CHCHC* + O* -> CCHC* + OH* on Ru (0001) | r2SCAN+rVV10//rev-vdW-DF2 (remark: not checked against measurements) | reaction energy (each species adsorbed separately) 0.87 eV
monoclinic ordered In$_{0.125}$Al$_{0.875}$N (Cm), silver substituting for indium, ordered alloy | r2SCAN (remark: the spin is unsure) | unpaired electrons (charge +1) 3 | unpaired electrons (charge 0) 2 | unpaired electrons (charge -1) 1 | unpaired electrons (charge -2) 0.0 | local moment on the Ag atom (charge +1, in its PAW sphere) 0.56 μB | local moment on the Ag atom (charge 0, in its PAW sphere) 0.44 μB
amorphous ternary oxide containing indium and zinc in a mole ratio of 1 to 1, Zn atom (neighbours O at 1.82, 1.85 and 1.91 Å; nearest metal Zn at 2.94 Å; 3.29 Å from the defect) at an O vacancy (charge +2; the missing O was bonded to 3 In and 1 Zn; nearest metals Zn at 2.1 Å, In at 2.4 Å, In at 2.6 Å, In at 2.7 Å and Zn at 2.8 Å) | LAK ΔSCF on r2SCAN geometries (remark: not checked against measurements; a learned potential made the glass; without the cell's charged background, about 0.2 eV higher per unit of positive charge) | core-level Zn 2p binding-energy shift (relative to its element's mean in the defect-free film) 0.41 eV
bare W(110) surface, reaction HfCl4 → HfCl3* + Cl* at a full inhibitor layer of pyridine (bound by pyridine → C5H4N* + ½ H2; 4.7 per nm²), less one molecule per cell,, lateral cell area: 1.48 nm² | optB88-vdW//r2SCAN+rVV10 (remark: not checked against measurements; a higher saddle may lie on the way; the inhibitors move aside, over an unknown barrier) | transition-state energy (relative to the separated reactants) -0.65 eV | activation barrier (from the adsorbed state) 1.53 eV | shift of the transition-state energy by the inhibitor (inhibited less uninhibited surface, each at its best site) 1.80 eV
B1-phase AlN with Er occupying 16.7% of cation sites, fully relaxed Al$_{40}$Er$_8$N$_{48}$ supercell, one special quasi-random structure | PBEsol (remark: the same calculation in r2SCAN+rVV10 missed its lab check) | energy relative to the wurtzite phase 260.6 meV per formula unit
cubic In$_3$S$_4$ (Fd$\bar{3}$m), after r2SCAN structural relaxation | r2SCAN + spin-orbit coupling | ballistic conductance per area (across the (001) plane) 0.295 ×10¹⁵ S/m² | ballistic conductance per area (across the (110) plane) 0.317 ×10¹⁵ S/m² | ballistic conductance per area (across the (111) plane) 0.326 ×10¹⁵ S/m²
amorphous SiO$_2$ with 4.1 OH/nm², reaction O-[C4H12NSi]* + HfCp2Cl2 → O-Hf(C5H5)2Cl* + [C4H12NSi]Cl (HfCp2Cl2 = dichlorobis(cyclopentadienyl)hafnium) at a full inhibitor layer of bis(dimethylamino)dimethylsilane (bound by SiMe2(NMe2)2 + H* → SiC4H12N* + C2H7N; 2.1 per nm²), lateral cell area: 1.45 nm² | rev-vdW-DF2//r2SCAN+rVV10 (remark: not checked against measurements; one patch of a glass that a learned potential made; the slab has a lower form) | reaction energy (from the separated reactants to the adsorbed products) 1.19 eV | reaction energy (from the separated reactants to the separated products) 0.39 eV
CsCl-type RuAl(110) roughened by a compact island of about half a monolayer of its own atoms, lateral cell area of 101 Å² | LAK + Boltzmann transport (remark: the same calculation in r2SCAN missed its lab check on pure metals) | diffuseness 1 - p of electron scattering (share of drift momentum lost, 0 if specular) 0.755 | added resistivity times thickness per surface of a thick film (averaged over current directions) 8.27 μΩ cm nm | added resistivity times thickness per surface of a thick film (current along [001]) 4.16 μΩ cm nm | added resistivity times thickness per surface of a thick film (current along [1-10]) 12.39 μΩ cm nm
orthorhombic TiSi$_2$ (Fddd), phosphorus in an interstitial position, another low site, P takes a site of Si and pushes that atom out, P next to 5 Si and 5 Ti, host Si displaced off the lattice sites, 0.21 Å from the nearest ideal Si site | r2SCAN | vibrational energy ħω of P in the fixed host (lowest of three modes) 28 meV | vibrational energy ħω of P in the fixed host (middle of three modes) 33 meV | vibrational energy ħω of P in the fixed host (highest of three modes) 44 meV
Ta(NH$_2$)I$_4$* → Ta(NH$_2$)I$_3$* + I* on the N-terminated ε-TaN(10$\bar{1}$1) surface | RPBE//rev-vdW-DF2 (remark: the barrier may be far too high, as the path may not begin at the reactant's lowest pose) | activation barrier from the adsorbed reactant 0.70 eV
amorphous ternary oxide containing indium and zinc in a mole ratio of 2 to 1, O atom (bonded to 4 In; 3.52 Å from the defect) at interstitial H (charge -1; as H on metal; nearest metals In at 1.9 Å, In at 2.1 Å, In at 3.6 Å, In at 3.7 Å and In at 3.8 Å) | HSE06 on r2SCAN geometries (remark: such values missed their lab check; a learned potential made the glass; usually not the lowest form at this charge) | quadrupole coupling C_Q of ¹⁷O 1.24 MHz
amorphous Al$_2$O$_3$ with 7.2 OH/nm², reaction nPrCOOH → C4H7O2* + H* (nPrCOOH = butanoic acid), lateral cell area: 1.11 nm² | HSE06-D3(BJ)//r2SCAN+rVV10 (remark: r2SCAN+rVV10 missed its lab check on barriers; one patch of a glass that a learned potential made; the slab has a lower form) | activation barrier (from the adsorbed state) 0.03 eV | transition-state energy (relative to the separated reactants) -1.48 eV
CF2 adsorbed on fluorinated monoclinic HfO2(001), with 7.6 bridging F per nm², coverage 0.95 per nm², intact | RPBE-D3//r2SCAN+rVV10 (remark: not checked against measurements; one of several forms of this termination; the surface is metastable, as it has a lower form; at best metastable, as a reacted form is lower in r2SCAN+rVV10) | adsorption energy (negative if bound) -0.74 eV
tetragonal LuPd$_2$Si$_2$ (I4/mmm), after r2SCAN structural relaxation | LAK + Boltzmann transport with a constant mean free path (remark: the same calculation in r2SCAN missed its lab check) | apparent carrier density from the size of the mean Hall coefficient at 295 K 10.5 ×10²² cm⁻³ | Hall mobility at 295 K per nm of mean free path 0.537 cm²/(V s)
hydroxylated ($\bar{1}$11) surface of monoclinic ZrO$_2$, with 4.5 bridging OH groups per nm², tetrakis(dimethylamido)hafnium adsorbed on a full inhibitor layer of acetic acid (bound by AcOH + OH* → C2H3O2* + H2O; 4.5 per nm²), less one molecule per cell,, lateral cell area: 1.33 nm² | transition-state theory on ωB97M-V//r2SCAN+rVV10 (remark: not checked against measurements; with estimated vibrations) | log10 of the rate constant of molecular desorption in s⁻¹ (150 °C) 12.2
Ge(111) with a single hydrogen atom chemisorbed on each first-layer germanium atom, etch step (*Ge)3GeF + HF(g) + H2O(g) → (*Ge)2GeF2 + *GeH + H2O(g) (HF breaking the Ge-Ge back bond, with H2O as the proton's relay), periodic slab with a lateral area of 1.25 nm² | rev-vdW-DF2//r2SCAN+rVV10 (remark: r2SCAN+rVV10 missed its lab check on barriers) | activation barrier (from the adsorbed state) 2.16 eV | transition-state energy (relative to the separated reactants) 1.25 eV | reverse barrier (from the adsorbed products) 1.18 eV
vacuum-separated Hf$_{0.5}$Zr$_{0.5}$O$_2$ (112) slab containing 8 cation planes and constructed from the tetragonal structure (space group P42/nmc), indexed with a = 3.6 Å, b = 3.6 Å, c = 5.2 Å, alternating Hf/Zr layers, coverage of 1 HF per 37 Å² surface cell on each side | LDA on r2SCAN+rVV10 geometries (remark: not checked against measurements; it may have no barrier to the lower form; only metastable) | surface energy (mean of both faces, relative to the crystal and free HF at 0 K) 0.6 J/m2 | energy relative to the bulk monoclinic (P21/c) phase and free HF at 0 K 246.6 meV per cation
one absorbed water molecule (undissociated or split into a hydroxyl pair) in amorphous InGaZnO$_4$ prepared at a cooling rate of 270 K/ps, at a site beside a void where it rests at charge 0 as two hydroxyls, with O bonded to Ga at 1.91 Å, In at 2.22 Å, Zn at 2.35 Å, and O bonded to Zn at 2.00 Å, Zn at 2.06 Å, In at 2.25 Å | HISS (remark: a learned potential made the glass; not checked against measurements, and a related check on crystals missed; one site in one model; includes a lasting rearrangement of the glass) | energy as two hydroxyls less that as the whole molecule -1.37 eV
MoAl12 (Im-3), r2SCAN structure | HSE06 + Boltzmann transport with a constant mean free path (remark: not checked against measurements) | transverse orbital magnetoresistance Δρ/ρ (averaged over three axes, with field times mean free path at 100 T nm) 4.3 % | transverse orbital magnetoresistance Δρ/ρ (averaged over three axes, with field times mean free path at 1000 T nm) 100 % | longitudinal orbital magnetoresistance Δρ/ρ (averaged over three axes, with field times mean free path at 100 T nm) 2.5 % | longitudinal orbital magnetoresistance Δρ/ρ (averaged over three axes, with field times mean free path at 1000 T nm) 40 %
bare Cu(111), reaction Ru(dmbd)(CO)3 → Ru(CO)3* + dmbd* (Ru(dmbd)(CO)3 = tricarbonyl(2,3-dimethylbutadiene)ruthenium) at a full inhibitor layer of butylphosphonic acid (bound by BuPO3H2 → PC4H10O3* + ½ H2; 5.4 per nm²), less one molecule per cell,, 1.48 nm² cell | optB88-vdW//r2SCAN+rVV10 (remark: not checked against measurements; a surface atom is drawn up, over an unknown barrier; from a constrained structure, not a true saddle; the inhibitors move aside, over an unknown barrier; the reference layer relaxed to a lower form) | transition-state energy (relative to the separated reactants) 2.69 eV | activation barrier (from the adsorbed state) 3.33 eV
gaseous MoOCl(OEt)⁺, doublet, cation of: chloro(ethoxo)oxomolybdenum | ωB97X-D3(BJ) | Hirshfeld charge on the Mo atom 1.06 e | Hirshfeld charge on the lone O on the central Mo -0.20 e | Hirshfeld charge on the Cl atom -0.01 e | Hirshfeld charge on the ethoxo ligand 0.15 e | Hirshfeld spin population on the Mo atom 0.93 | Hirshfeld spin population on the lone O on the central Mo 0.00
bare Co(0001) surface, reaction [C5H14NSi]* + CoCp2 → C5H5* + [C5H14NSi]Co(C5H5)* (CoCp2 = bis(cyclopentadienyl)cobalt) at a full inhibitor layer of (dimethylamino)trimethylsilane (bound by SiMe3(NMe2) → SiC5H14N* + ½ H2; 2.0 per nm²), less one molecule per cell,, lateral cell area: 1.47 nm² | r2SCAN+rVV10 (remark: not checked against measurements; from a constrained structure, not a true saddle) | transition-state energy (relative to the separated reactants) 1.27 eV | activation barrier (from the adsorbed state) 2.41 eV
gaseous Ti(NH2)(NMe2)2, name: amidobis(dimethylamido)titanium | binary-encounter-Bethe (BEB) theory on Hartree-Fock orbitals with an ωB97M-V threshold (remark: not checked against measurements; Hartree-Fock's electronic state may differ from DFT's) | electron-impact ionization rate coefficient (Maxwellian electrons, kT = 2 eV) 1.2e-15 m³/s | electron-impact ionization rate coefficient (Maxwellian electrons, kT = 3 eV) 6.4e-15 m³/s | electron-impact ionization rate coefficient (Maxwellian electrons, kT = 5 eV) 3.3e-14 m³/s | electron-impact ionization rate coefficient (Maxwellian electrons, kT = 10 eV) 1.6e-13 m³/s
Ge dangling bond back-bonded to three Ge atoms near the GeO$_2$/Ge(001) interface, 1.5 Å into the Ge from interface 2, total charge +1, reaction: Ge-H + H on an anion → bare Ge + H2 | HSE06 + transition-state theory with a kT/h prefactor (remark: one path at one site in one model; the reactants have a lower arrangement; not checked against measurements) | log10 of the zero-point-corrected forward rate per second (at 125 °C) -4.0 | log10 of the zero-point-corrected forward rate per second (at 400 °C) 3.1